Simulation summary

compound & space group & system & functional & remark & result \\
\hline
baddeleyite-type hafnium(IV) oxide & - & Ti–F complex (Ti(Hf)–F(i)), charge -2, spin 1/2, about C1 symmetry, nucleus: O with 1 Ti at 1.97 Å and 2 Hf at 2.05 to 2.08 Å, 1.97 Å from the atom with the most spin & r2SCAN on HSE06 geometries & in a test radical the isotropic part was over 25% off the all-electron value & Fermi contact hyperfine coupling a_iso of ¹⁷O 5.09 MHz; ¹⁷O anisotropic hfi parameter (A∥ − a)/2 -0.41 MHz \\
sphalerite-type Al0.75Sc0.25N with Zn and Hf occupying 4.17% and 4.17% of the cation sublattice, respectively & - & fully relaxed, single Al32Sc12Hf2Zn2N48 SQS & r2SCAN & not checked against measurements & energy relative to the wurtzite phase 106.6 meV per formula unit \\
amorphous In-Ga-Zn oxide (In:Ga:Zn = 5:1:3) & - & O atom (bonded to 1 In, 1 Ga and 2 Zn at 1.93 to 2.23 Å), defect-free, quenched sample 5 & HSE06 on r2SCAN geometries & such values missed their lab check; a learned potential made the glass & ¹⁷O quadrupole coupling C_Q (eQV_zz/h) -3.27 MHz \\
ordered Hf0.5Zr0.5O2 & Pc, monoclinic & N substitutional on O, 2Hf+1Zr-coordinated O site (mean 2.11 Å), net spin polarization 1 μB in the +2 charge state and 0 μB in the +1 charge state, +2 state taken in its metastable configuration & HSE06 & - & ΔQ in the one-dimensional configuration coordinate diagram (+2/+1) 2.95 amu^½ Å; largest atom displacement on changing charge state, +2/+1 0.24 Å \\
β-Ga2O3 (010) surface without adsorbates & - & C atom (in C2H6N; bonded to 3 H and N; C-N 1.46 Å) of reacted SiH(NMe2)3 (split into C4H12N2Si (on Ga and O), H (on Ga) and C2H6N (on Ga)), coverage 0.73 × 10¹⁴ cm⁻² & r2SCAN ΔSCF on r2SCAN+rVV10 geometries & not checked against measurements; the surface is metastable, as it has a lower form; other products may be lower & E_B(C 1s) − E_B(C 1s, C bonded to 3 H and N in gas-phase SiH(NMe2)3) -0.61 eV; initial-state contribution to the C 1s core-level shift relative to C bonded to 3 H and N in gas-phase SiH(NMe2)3 0.57 eV; relaxation contribution to the C 1s BE shift relative to C bonded to 3 H and N in the free SiH(NMe2)3 molecule -1.18 eV \\
reaction HfCpCl3* + SiCl3* → HfCpCl2* + SiCl4* on Si-terminated HfSi(210) (axes b < c < a) & - & - & rev-vdW-DF2 & - & length of the breaking Hf-Cl bond in the transition state 3.40 Å; Cl-Si bond length in the transition state (forming bond) 3.03 Å; imaginary frequency of the transition state (magnitude, rigid slab) 53 cm-1; Q_ads^TS (Bader, net) -1.14 e; ΔZPE‡ (forward) -0.01 eV \\
quartz (silicon(IV) oxide) & P3221, trigonal & Mg–vacancy complex (Mg(Si)–V(O)), μ_tot(q = 0) = 0 μB, μ_tot(q = -1) = 1 μB, q = -1 in a metastable atomic configuration & HSE06 & such values missed their lab check & structural relaxation energy of the q = 0 state from the atomic positions of the q = -1 state 2.93 eV \\
zinc-blende gallium monoarsenide & F-43m, cubic & Be–vacancy complex (Be(Ga)–V(As)), ground-state configuration in each charge state & r2SCAN & - & relaxation volume for q = +2, E_F at the VBM 10.8 Å3; trace of the relaxation volume tensor for q = +2, E_F at the CBM 46.2 Å3; rate of change of the formation energy with equibiaxial tensile strain in (001), charge +2, Fermi level at the top of the valence band -56 meV/%; strain derivative of the defect formation energy for uniaxial stress along [110] (tensile strain positive), charge state +2, E_F at the VBM, minimum over defect orientations -32 meV/%; formation energy change per unit tensile strain under [110] uniaxial stress, highest value over orientations, q = +2, E_F at the valence band maximum -23 meV/% \\
bulk solid phase of AlF3 & R-3c & etch reaction AlF3(s) + DME(g) → AlF3(DME)(g) (DME = 1,2-dimethoxyethane) & r2SCAN+rVV10 & - & overall reaction energy, normalized per atom removed 1.66 eV \\
Re adatom on a free-standing 1T-TiS2 monolayer containing a single top-layer S vacancy & - & deposited from above, final relaxed position & r2SCAN+rVV10 & this method missed its lab check & height relative to the layer mid-plane (negative below) 1.56 Å \\
the gas-phase protolysis AlCl3 + PH3 → Al(PH2)Cl2 + HCl & - & - & transition-state theory with Eckart tunneling on CCSD(T)//ωB97X-D3(BJ) & the same calculation in ωB97M-V missed its lab check on rates & log10 of the high-pressure-limit rate constant (cm³ molecule⁻¹ s⁻¹) at 100 °C -27.1; log10 of the high-pressure-limit rate constant (cm³ molecule⁻¹ s⁻¹) at 200 °C -24.1; log10 of the high-pressure-limit rate constant (cm³ molecule⁻¹ s⁻¹) at 300 °C -22.1; log10 of the high-pressure-limit rate constant (cm³ molecule⁻¹ s⁻¹) at 400 °C -20.7 \\
bare C54-TiSi2(001) & - & surface Ti atom (bonded to 8 Si, and to Cl of the adsorbate; 0.1 Å above the adsorbate-free surface's top heavy atom; one of 2 alike) beside reacted PCl3 (split into P (on Si and Ti) and 3 × Cl (on Ti)), coverage 0.64 per nm² & PBEsol ΔSCF on r2SCAN+rVV10 geometries & its lab check passed, but had no case like this; the thin slab distorts; the surface is metastable, as it has a lower form; other products may be lower & Ti 2p3/2 binding energy shift relative to the substrate peak 0.81 eV \\
clean Ni(111) & - & ordered monolayer of the thiol C11H24S (R-SH → RS* + ½ H2, R = undecyl), coverage 4.81 molecules nm⁻², 1 per surface cell & r2SCAN+rVV10 on rev-vdW-DF2 geometries & not checked against measurements; uncertain by about 0.2 μB & spin moment change Δm_s of the FM slab on coating -0.4 μB per molecule \\
aqueous conversion of [Mn(C2HO4)(H2O)4]⁺ (octahedral, sextet, ligand bound by 2 carboxyl O, protonated at carboxyl O) to [Mn(C2HO4)(H2O)5]⁺ (octahedral, sextet, ligand bound by 1 carboxyl O, protonated at carboxyl O) & - & balanced by liquid water; ligand, in any protonation state: oxalate & ωB97M-V/SMD//B3LYP-D4 with no outer waters & not checked against measurements & standard Gibbs energy difference (products − reactants) at 25 °C 5.4 kJ mol⁻¹ \\
rearranged form of amorphous Si3N4 with F and NH, after adsorbing 3.4 HF per nm² & - & in-plane supercell area: 1.16 nm2 & r2SCAN+rVV10 & a rebuilt layer, which a real surface needn't reach; one patch of a glass that a learned potential made & number of broken back bonds per cell 9 \\
bare wurtzite ZnO(10-10) & - & etch step (*F)(*O)3ZnF → the surface without it + ZnF2(g) (ZnF2 leaving; once the site has reacted with 2 HF), 1.34 nm² cell & RPBE//r2SCAN+rVV10 & not checked against measurements & reaction energy for infinitely separated products 1.95 eV; E_des of the gaseous product 0.67 eV \\